Calculated properties

Calculations on C12H14Cl2N2Pd [P-1, #2] with r²SCAN+rVV10 yield a mean N Bader volume of 11.7 Å3, a mean H Bader volume of 6.3 Å3, a mean Pd Bader volume of 18.5 Å3, a mean C Bader volume of 10.2 Å3 and a mean Cl Bader volume of 32.1 Å3. Calculations on Pt2Sb3Sr3 [Cmcm, #63] with r²SCAN+rVV10 yield a mean Sr Bader volume of 19.5 Å3, a mean Pt Bader volume of 28.9 Å3 and a mean Sb Bader volume of 31.7 Å3. Calculations on BiIrY [P-62m, #189] with r2SCAN meta-GGA yield a mean Y Bader volume of 15.2 Å3, a mean Ir Bader volume of 26.8 Å3 and a mean Bi Bader volume of 25.2 Å3. With r2SCAN meta-GGA, we obtain for Al4CuRhSr2 [Amm2, #38] a mean Sr Bader volume of 20.5 Å3, a mean Rh Bader volume of 36.0 Å3, a mean Cu Bader volume of 27.4 Å3 and a mean Al Bader volume of 17.5 Å3. Calculations on AlCu14Mn [Amm2, #38] with r2SCAN meta-GGA yield a mean Mn Bader volume of 11.7 Å3, a mean Cu Bader volume of 12.1 Å3 and a mean Al Bader volume of 7.7 Å3. Calculations on monoclinic barium carbonate [P2_1/m, #11] with r2SCAN meta-GGA yield a mean Ba Bader volume of 24.4 Å3, a mean C Bader volume of 3.5 Å3 and a mean O Bader volume of 16.7 Å3. With r2SCAN meta-GGA, we obtain for Gd3AcV4O16 [C222] a mean Gd Bader volume of 14.2 Å3, a mean Ac Bader volume of 20.1 Å3, a mean V Bader volume of 7.5 Å3 and a mean O Bader volume of 15.8 Å3. With r²SCAN+rVV10, we obtain for ordered Cs0.5Rb0.5S [Pnma, #62] a mean Cs Bader volume of 40.2 Å3, a mean Rb Bader volume of 29.3 Å3 and a mean S Bader volume of 35.3 Å3. Calculations on Ra2CdGe2O7 [P-421m] with r2SCAN meta-GGA yield a mean Ra Bader volume of 29.2 Å3, a mean Cd Bader volume of 18.4 Å3, a mean Ge Bader volume of 8.6 Å3 and a mean O Bader volume of 17.3 Å3. With r2SCAN meta-GGA, we obtain for O8RbS2Y [P-3, #147] a mean Rb Bader volume of 27.3 Å3, a mean Y Bader volume of 12.6 Å3, a mean S Bader volume of 3.5 Å3 and a mean O Bader volume of 17.7 Å3. Calculations on Mg2Ni7 [C2/m, #12] with r2SCAN meta-GGA yield a mean Mg Bader volume of 5.4 Å3 and a mean Ni Bader volume of 14.1 Å3. With r2SCAN meta-GGA, we obtain for YZr5 [Cm] a mean Y Bader volume of 18.9 Å3 and a mean Zr Bader volume of 25.8 Å3. Calculations on CuNi2Pt [Cmmm, #65] with r2SCAN meta-GGA yield a mean Ni Bader volume of 10.6 Å3, a mean Pt Bader volume of 16.3 Å3 and a mean Cu Bader volume of 10.9 Å3. Calculations on HfTa14Nb [Cmmm] with r2SCAN meta-GGA yield a mean Hf Bader volume of 15.2 Å3, a mean Ta Bader volume of 18.5 Å3 and a mean Nb Bader volume of 17.4 Å3. With r2SCAN meta-GGA, we obtain for Pd4Sn2Sr [P4_2/mnm, #136] a mean Sr Bader volume of 18.5 Å3, a mean Pd Bader volume of 20.1 Å3 and a mean Sn Bader volume of 20.9 Å3. Calculations on C2SSeY4 [P-6m2, #187] with r2SCAN meta-GGA yield a mean Y Bader volume of 14.5 Å3, a mean C Bader volume of 21.4 Å3, a mean Se Bader volume of 30.0 Å3 and a mean S Bader volume of 27.5 Å3. Calculations on GaRh2Sr3 [Pnma, #62] with r2SCAN meta-GGA yield a mean Sr Bader volume of 22.3 Å3, a mean Rh Bader volume of 38.5 Å3 and a mean Ga Bader volume of 22.2 Å3. Calculations on InRh4Sc5 [P4/mmm, #123] with r2SCAN meta-GGA yield a mean Sc Bader volume of 10.7 Å3, a mean Rh Bader volume of 23.7 Å3 and a mean In Bader volume of 29.0 Å3. Calculations on La3P4Pt4 [Immm, #71] with r2SCAN meta-GGA yield a mean La Bader volume of 20.4 Å3, a mean Pt Bader volume of 21.1 Å3 and a mean P Bader volume of 17.6 Å3. With r2SCAN meta-GGA, we obtain for AlB2H7O13P2 [C2/c, #15] a mean Al Bader volume of 3.2 Å3, a mean H Bader volume of 2.0 Å3, a mean B Bader volume of 1.1 Å3, a mean P Bader volume of 2.7 Å3 and a mean O Bader volume of 14.7 Å3. Calculations on MnPt5Si [P4/mmm, #123] with r2SCAN meta-GGA yield a mean Mn Bader volume of 9.8 Å3, a mean Pt Bader volume of 17.9 Å3 and a mean Si Bader volume of 7.3 Å3. With r2SCAN meta-GGA, we obtain for Ca3In2Sn4 [C2/m] a mean Ca Bader volume of 16.2 Å3, a mean In Bader volume of 28.5 Å3 and a mean Sn Bader volume of 39.2 Å3. With r2SCAN meta-GGA, we obtain for GeLa2O8W [I-4, #82] a mean La Bader volume of 17.6 Å3, a mean Ge Bader volume of 7.6 Å3, a mean W Bader volume of 10.0 Å3 and a mean O Bader volume of 13.9 Å3. With r2SCAN meta-GGA, we obtain for MgNi8Sn4Sr [I422, #97] a mean Sr Bader volume of 17.7 Å3, a mean Mg Bader volume of 7.7 Å3, a mean Ni Bader volume of 14.8 Å3 and a mean Sn Bader volume of 20.6 Å3.